{"formula": "CoHf2IrSi4Zr2", "sg": "C222", "xc": "DFT-r2SCAN", "min. optical phonon freq. at Γ (imag. as negative) [1/cm]": 44.21}